First-principles data

[HSE06 on r2SCAN geometries] indium gallium oxide (amorphous, 1 In per 2 Ga), O atom (bonded to 1 In and 2 Ga; 3.29 Å from the defect) at interstitial H (charge -1; as a hydroxyl; nearest metals Ga at 2.4 Å, Ga at 2.4 Å, Ga at 2.5 Å, Ga at 2.7 Å and In at 2.9 Å) (remark: such values missed their lab check; a learned potential made the glass; metals trap two of the electrons, and in HSE06 such forms are almost never as stable as charge +1; includes a lasting rearrangement of the glass): quadrupole coupling C_Q of ¹⁷O = 4.84 MHz
[r2SCAN meta-GGA] indium zinc oxide (amorphous, 2 In per 1 Zn), O atom (bonded to 3 In and 1 Zn at 1.96 to 2.21 Å), quenched structure 4, no defects (remark: such values missed their lab check; a learned potential made the glass): quadrupole coupling C_Q of ¹⁷O = 1.76 MHz, field-gradient asymmetry η = 0.56
[binary-encounter-Bethe (BEB) theory on G0W0 levels//ωB97X-D3(BJ)] gaseous ZnMe(GeH3), name: (germyl)(methyl)zinc (remark: not checked against measurements): total electron-impact ionization cross section at 70 eV = 11.4 Å², total electron-impact ionization cross section at 100 eV = 10.9 Å², total electron-impact ionization cross section at 200 eV = 8.72 Å², total electron-impact ionization cross section at 500 eV = 5.34 Å², total electron-impact ionization cross section at 1000 eV = 3.34 Å²
[HSE06 hybrid DFT] 4H-SiC(11-20) with an overlayer of SiO2, C atom (bonded to 4 Si at 1.83 to 1.90 Å; 3.1 Å from the defect's centre; 2.2 Å into the 4H-SiC from the interface) at Si on C's site (charge 0; 3.7 Å into the 4H-SiC from the interface) in a stack (remark: one small model of the interface): intrinsic-atomic-orbital (IAO) charge of C (ground state) = -1.07 e
[r2SCAN on r2SCAN+rVV10 geometries] non-crystalline Ta3N5, one triplet O2 molecule, most stable location in one simulation box, center-to-nearest-atom distance in undisturbed glass: 2.54 Å, shortest contact: O···Ta 2.36 Å (remark: not checked against measurements; a learned potential made the glass; bonds of the glass change; the search can miss sites where the gas takes an electron or reacts; for the intact gas, which may also react with the glass; the gas is partly an ion, which semilocal DFT favours; some of the gas's spin passes to the glass): solution energy (from the free gas, negative if bound) = 0.97 eV
[r2SCAN ΔSCF on r2SCAN+rVV10 geometries] bare (111) face of Cu2O, Ga atom (in C4H10Ga; bonded to 2 C, and to 2 O of the surface) of reacted GaEt3 (split into C4H10Ga (on O) and C2H5CuO (with CuO from the slab, with no bond to the surface)), areal coverage of 0.81 per square nanometer (remark: its lab check passed, but had no case like this; another termination may be more stable; the surface is metastable, as it has a lower form; includes a rearrangement of the slab; its calibration, in a metal, may not carry over; other products may be lower): core-level Ga 2p3/2 binding energy (from the vacuum level of the adsorbate-free surface, calibrated to one measured line) = 1121.90 eV
[HISS] N dangling bond back-bonded to two Si with F added, near the interface of Si3N4 with the polar faces of GaN, amorphous Si3N4 on GaN(0001) (Ga face), interface no. 1, 2.7 Å from the interface into the Si3N4 (remark: one site in one model; the site was built around H, so may be tight; a lower structure may be missing; the passivant doesn't stay bonded at the defect; the defect moves or rebonds away from this site; not checked against measurements): binding energy (positive if bound) relative to a free F atom (charge -1 before and after) = 2.21 eV, binding energy (positive if bound) relative to a free F atom (Fermi level at mid-gap of GaN) = 2.21 eV, binding energy (positive if bound) relative to a free F atom (Fermi level at the CBM of GaN) = 3.91 eV
[B2GP-PLYP-D3(BJ)//ωB97X-D3(BJ)] the gas-phase ion-pair formation e⁻ + Y(OH)(OiPr)2 → Y(OiPr)2⁺ + OH⁻ + e⁻ (remark: not checked against measurements): thermochemical threshold energy at 0 K = 8.81 eV
[RPBE//rev-vdW-DF2] reaction Ru(CH2CHCH2)2(cod)* → Ru(CH2CHCH2)(CH2CCH2)(cod)* + H* on Ru(0001) precovered with 7.5 O per nm², 1.59 nm² cell, cod: 1,5-cyclooctadiene (remark: any barrier to entering the layer is left out): energy of the transition state relative to the gas-phase reactant = 1.54 eV
[HSE06 on r2SCAN geometries] amorphous In-Ga oxide (In:Ga = 2:1), O atom (bonded to 2 In and 1 Ga; to 3 In and 1 Ga without the defect; 2.85 Å from the defect) at an O vacancy holding one H (charge +1; as H on metal; the missing O was bonded to 1 In and 2 Ga; nearest metals Ga at 1.9 Å, Ga at 2.5 Å, In at 2.6 Å, In at 2.9 Å and Ga at 3.6 Å) (remark: such values missed their lab check; a learned potential made the glass): quadrupole coupling C_Q of ¹⁷O = 4.90 MHz
[DD-r2SCAN] ferroelectric orthorhombic HfO2, Y–Ta defect pair (Y_Hf–Ta_Hf), ground-state structure at each charge state q (remark: the supercell may bias an open shell's anisotropy; not checked against measurements): slope of the formation energy with tensile biaxial strain in the (001) plane (charge +1, Fermi level at the valence band top) = -68 meV/%, slope of the formation energy with tensile strain under uniaxial stress along [100] (charge +1, Fermi level at the valence band top) = -17 meV/%
[harmonic transition-state theory on RPBE//rev-vdW-DF2] the reaction CCHCHCHC* → CHCHCHC* + C* on Mo/Si-terminated tetragonal MoSi2(110): log10 of the forward rate constant in s⁻¹ (200 °C) = 1.6, log10 of the forward rate constant in s⁻¹ (300 °C) = 3.7, log10 of the forward rate constant in s⁻¹ (400 °C) = 5.1, log10 of the backward rate constant in s⁻¹ (300 °C, per site at unit coverages) = 5.7